First-principles data

crystal  space group  functional  result
Fe3ZnAl4  P4/mmm  r2SCAN meta-GGA  ħω_p (intraband, unscreened) 3.58 eV; lowest principal unscreened plasma frequency 3.52 eV; lowest plasmon energy ħω_pl 17.36 eV; fraction of incident sunlight absorbed by an opaque specimen 45 %; T_lum (film thickness 10 nm) 19 %; hyperbolic spectral bandwidth Δ(ħω) 0.00 eV
tetragonal Ta2Co2Al  P4/mbm  r2SCAN meta-GGA  D(EF) with spin-orbit interaction 0.34 per eV per atom; cohesion energy calculated with SO coupling 5.82 eV/atom